First-principles data

crystal, case, functional, remark, E_pot relative to the resting slab plus the isolated projectile [eV]
clean (1̄11) surface of monoclinic HfO₂, "one impact of a neutral 25 eV He atom, perpendicular impact, aimed 0.80 Å laterally from an O atom 1.2 Å beneath the top and 1.59 Å from a Hf atom 1.2 Å beneath the top, 0 K slab, at the instant of greatest force on the projectile", r2SCAN meta-GGA, "not checked against measurements; one trajectory, not a mean", 16.11
β-Si₃N₄(0001) with 6.0 NH₂ and 6.0 NH per nm² and a NH₂-for-F exchange density of 6.0 nm⁻², "one impact of a neutral 25 eV Ar atom, along the normal, straight-in line passing 0.14 Å from H (z = +0.7 Å) and 0.53 Å from N (z = −0.2 Å), z from the top, slab at 0 K, when the projectile feels its largest force", RPBE on r²SCAN geometries, "not checked against measurements; one trajectory, not a mean", 12.11
"TiN(111), with a full layer of NH in the places of the next N", "one impact of a neutral 25 eV Ar atom, incident along the normal, on a line that passes 1.44 Å from H 1.0 Å above the top and 1.54 Å from H 1.0 Å above the top, slab at 0 K, at the moment of the greatest force on the projectile", RPBE on r²SCAN geometries, "not checked against measurements; one trajectory, not a mean", 17.77
(2×1)-reconstructed silicon (100) surface with one fluorine atom bonded to each dimer atom, "one impact of a neutral 50 eV Ar atom, at the instant of maximum force on the projectile, normal incidence onto a 0 K slab, aimed 0.1 Å from the highest Si, flight line 0.59 Å from F (1.5 Å above the top) and 0.10 Å from Si (at the top)", r2SCAN meta-GGA, "not checked against measurements; one trajectory, not a mean", 15.79
GaN(0001) with three Cl for every four top Ga atoms, "one impact of a neutral 25 eV Kr atom, along the normal, straight-in line passing 1.42 Å from Cl (z = +1.8 Å) and 0.16 Å from Ga (z = −0.1 Å), z from the top, slab at 0 K, when the projectile feels its largest force", r²SCAN+rVV10 on r²SCAN geometries, "not checked against measurements; one trajectory, not a mean", 9.48
amorphous SiO2 with 1.4 free OH per nm², "one impact of a neutral 5 eV O atom, incident along the normal, on a line that passes 0.34 Å from O 0.6 Å below the top and 1.46 Å from Si 1.2 Å below the top, slab at 0 K, at the moment of the greatest force on the projectile", r2SCAN meta-GGA, "not checked against measurements; one trajectory, not a mean; a learned potential made the glass", 1.83
clean Ru(0001), "one impact of a neutral 5 eV O atom, impacting along the normal, in-plane distances 0.77 Å from the uppermost Ru and 1.30 Å from an Ru 2.0 Å below the top, at 0 K, when the force on the projectile peaks", r2SCAN meta-GGA, "not checked against measurements; one trajectory, not a mean", 2.25
monolayer of MoS2, "one impact of a neutral 25 eV F atom, incident along the normal, aimed at a point 0.1 Å from the highest Mo atom, on a line that passes 1.77 Å from S at the top and 1.80 Å from S at the top, slab at 0 K, at the moment of the greatest force on the projectile", r2SCAN meta-GGA, "not checked against measurements; one trajectory, not a mean", 19.57